First-principles data

Co2LiCuO8 (space group Immm) by DFT-PBE -> computed band gap 0.00 eV
ZrVP (space group #62), (001) surface plane, t_film = 15.6 Å by DFT-PBEsol -> mean nearest-neighbour distance 2.486 angstrom, slab thickness between the outermost nuclei 14.21 angstrom, closest atom–atom distance 2.393 angstrom
Ag2O (space group #134), O_i^0 defect, biaxially strained by +1.5% in the (001) plane, supercell of 24 atoms, silver-rich by optB88-vdW -> formation energy E_f 1.36 eV
Zr3VC2N2 (space group C2/m) by DFT-PBE -> lattice parameter a 5.566 angstrom, b 3.212 angstrom, unit-cell parameter c 10.53 angstrom, crystallographic density D_x 6.747 g/cm3, mean nearest-neighbour distance 2.235 angstrom, mean interatomic distance between zirconium and its 6 nearest neighbouring atoms 2.295 angstrom